## ZnIrSbO6 [P42nm]
r²SCAN results
5p orbital population per Sb atom (occupied states): 1.0
occupied Sb 5p band centre relative to the VBM: -5.71 eV
2p orbital population per O atom (occupied states): 5.0
occupied O 2p band centre relative to the VBM: -3.71 eV

## ScAg4 [I4/mmm]
r²SCAN results
3d orbital population per Sc atom (occupied states): 1.9
occupied Sc 3d band center relative to the Fermi level: -2.13 eV
4d orbital population per Ag atom (occupied states): 9.8
occupied Ag 4d band center relative to the Fermi level: -5.10 eV

## C8H11ClCoN3O5P [C2/m]
r2SCAN+rVV10 results
3p orbital population per Cl atom (occupied states): 5.6
occupied Cl 3p band centre relative to the VBM: -2.84 eV

## KCuZrSe3 [Cmcm]
r²SCAN results
3p orbital population per K atom (occupied states): 6.0
occupied K 3p band centre relative to the VBM: -14.41 eV
3d orbital population per Cu atom (occupied states): 9.7
occupied Cu 3d band centre relative to the VBM: -2.50 eV
4d orbital population per Zr atom (occupied states): 2.7
4p orbital population per Se atom (occupied states): 4.8